DFT results

monoclinic CaMg3Hf4Co6 (space group Pm) by PET-OMat-S (machine-learned potential) -> volume 16.8 Å³/atom
rhombohedral AlB4NSb4 (space group R3m), at 5 GPa by PBEsol (remark: doubtful: it relaxed to a cell whose proportions differ from the given one's by over 8%) -> volume 16.3 Å³/atom
Sr3Zn3SeTeS4 (space group C2) by r2SCAN -> volume 24.6 Å³/atom
trigonal Co2Pt (space group P-3m1) by PBEsol -> volume 12.3 Å³/atom